| Crystal | Symmetry | Theory | Remark | Enthalpy of mixing ΔH_mix from the C2/m end members HfH₂Se₂ and HfH₂S₂ [meV atom⁻¹] |
|---|---|---|---|---|
| Hf₂H₄Se₃S | Cm | rVV10 | doubtful: the cell and its end members may not have kept one structure | 0.138 |